Formula	Space group	System	expt.	Theory	E_vac − E_VBM [eV]
PtSnS4	P2/m	(001) surface, ending in S over S and PtSn, from the bulk band edges	-	r2SCAN+rVV10	6.30
hexagonal CdSe (10-10) surface	P6_3mc	CdSe termination above Cd2Se2, from the bulk band edges	CdSe (wurtzite, P63mc): ionisation energy 6.62 eV (photothreshold)	r2SCAN+rVV10	6.11